First-principles data

formula  symmetry  case  method  lattice strain Δd/d$_0$ of the (0001) planes [%]
alpha-quartz SiO2  P3221  +2% biaxial strain in the (0001) plane  r²SCAN  -0.406